DFT results

β-Ga2O3 (space group C2/m), interstitial Fe, charge +1, 3 unpaired electrons / r2SCAN / minimum iron–oxygen separation r_min 1.81 Å / iron–oxygen separation for the 2nd to 3rd closest neighbouring oxygen atoms 2.00 Å / minimum iron–gallium separation r_min 2.33 Å
wurtzite ZnO (space group P63mc), Fe on Zn's site, charge +1, 5 unpaired electrons / r2SCAN / Fe-O bond length (4 nearest O atoms) 1.90 Å / stretching force constant between iron and each of its 4 nearest oxygen atoms 10.3 eV/Å²